revPBE gives a sheet of VCl3 (space group R-3) (2 layers) a work function Φ of 5.68 eV.